{"compound": "scotlandite (lead(II) sulfite)", "system": "(0 1 0) surface, 10.6 Å thick film", "method": "DFT (r2SCAN)", "CBM depth below vacuum [eV]": 2.85}
{"compound": "Ga₂PSb", "space_group": "P3m1, No. 156", "system": "(11-20) surface, 4.1 Å thick film", "method": "HSE12+SOC", "CBM depth below vacuum [eV]": 3.46}
{"compound": "MgBiO₃", "space_group": "R3, No. 146", "system": "scandium-for-magnesium substitution (ScMg) (site 2 of 2), site fraction 1/8", "method": "DFT (r2SCAN)", "ΔE_sub [eV]": -2.53}
{"compound": "Pt₁₂AgZn₃", "space_group": "P4/mmm, No. 123", "system": "neutral platinum vacancy (VPt) (site 4 of 5), simulation box of 32 atoms", "method": "DFT-PBEsol", "mean density of states in a window of roughly ±0.4 eV centred on EF [states/eV per atom]": 0.760}
{"compound": "Zr3SSe5", "space_group": "P3m1", "method": "r2SCAN+D3(BJ)", "a [Å]": 3.767, "unit-cell parameter c [Å]": 18.35}
{"compound": "α-molybdenum diboride", "system": "carbon-for-boron substitution (CB), site fraction 1/16", "method": "DFT (r2SCAN)", "a [Å]": 3.014, "unit-cell parameter c [Å]": 3.353, "mean distance between the dopant and its 3 nearest neighbours [Å]": 1.634, "volume change per atom [%]": 0.403}
{"compound": "Ti8ZnSb2", "space_group": "C2/m", "method": "DFT-PBEsol", "mean density of states in a window of roughly ±0.4 eV centred on EF [states/eV per atom]": 1.140}
{"compound": "CaZn2AlSi", "space_group": "I-4m2", "system": "(100) surface, 6.0 Å film", "method": "PET-OMAD-S (machine-learned potential)", "surface energy per unit area [J m-2]": 0.96}
{"compound": "SrRhBi", "space_group": "P2₁/m, No. 11", "method": "DFT-PBEsol", "average volume per atom [A^3/atom]": 28.9}
{"compound": "CaCu₂Sb₂O₄Se₂", "space_group": "I4/mmm, No. 139", "system": "neutral copper vacancy (VCu), simulation box of 44 atoms", "method": "r2SCAN+D3(BJ)", "mean density of states in a window of roughly ±0.4 eV centred on EF [states/eV per atom]": 0.363}
{"compound": "lithium ozonide", "space_group": "Imm2, No. 44", "system": "(0 1 0) surface, 9.9 Å thick film", "method": "DFT-PBEsol", "surface energy per unit area [J m-2]": 0.46}
{"compound": "Cd₂SeS", "space_group": "Pmc2₁, No. 26", "method": "hybrid DFT (HSE06)", "effective mass of electrons [m₀]": 0.14}
{"compound": "V₂CoNi₂Si₄", "space_group": "P3m1, No. 156", "method": "DFT-PBEsol", "bulk modulus K [GPa]": 179}
{"compound": "Lu₃ScC₂F₄", "space_group": "Cm, No. 8", "method": "hybrid DFT (HSE06)", "calculated VBM–CBM gap [eV]": 1.97}
{"compound": "Ti₂Cr₂CuTe₈", "space_group": "Imm2, No. 44", "method": "vdW-DF-C09", "remark": "doubtful: it includes the strain energy of another functional's geometry", "heat of formation [eV atom⁻¹]": -0.32}
{"compound": "Pd₃Cd", "space_group": "Pm-3m, No. 221", "method": "DFT (r2SCAN)", "mean density of states in a window of roughly ±0.4 eV centred on EF [states/eV per atom]": 0.831}
{"compound": "GaAl3As2Sb2", "space_group": "Cm", "method": "DFT (LDA)", "hole eff. mass (directional harmonic avg.) [m₀]": 0.165, "Hill-averaged shear modulus GH [GPa]": 37.26, "VRH Young's modulus [GPa]": 93.56, "Poisson's ratio (Voigt–Reuss–Hill average)": 0.256, "theoretical Vickers hardness (Hv, empirical model) [GPa]": 5.626, "polycrystalline P-wave velocity [km/s]": 5.029}
{"compound": "skutterudite ThPt₄Ge₁₂", "system": "neutral germanium vacancy (VGe), relative to the pure elements, supercell of 34 atoms", "method": "PET-OMat-S (machine-learned potential)", "E_form [eV]": 1.81}
{"compound": "MgY₃Pd₂CuAl₂", "space_group": "Amm2, No. 38", "method": "DFT-PBEsol", "heat of formation [eV atom⁻¹]": -0.67}
{"compound": "Sn₃Se₄S₂", "space_group": "Cm, No. 8", "method": "rev-vdW-DF2", "enthalpy of mixing ΔH_mix from the R-3m end members SnS₂ and SnSe₂ [meV atom⁻¹]": 7.372}
{"compound": "BaCa₃Pd", "space_group": "P6₃/mmc, No. 194", "system": "(10-10) surface, 7.0 Å thick film", "method": "r2SCAN+SOC", "calculated VBM–CBM gap [eV]": 0.00}
{"compound": "Ta3W2Mo2P7", "space_group": "P3m1", "system": "neutral P vacancy (site 1 of 7), 42-atom cell", "method": "hybrid DFT (HSE06)", "mean density of states in a window of roughly ±0.4 eV centred on EF [states/eV per atom]": 0.336}
{"compound": "Mn₅Al", "space_group": "Cmmm, No. 65", "method": "MACE-MPA-0 (machine-learned potential)", "lowest optical phonon frequency at Γ (imaginary shown as negative) [cm-1]": 93.77}
{"compound": "SbSe₂", "space_group": "P-3m1, No. 164", "system": "ultrathin sheet, 3 layers thick", "method": "rev-vdW-DF2", "workfunction [eV]": 5.57}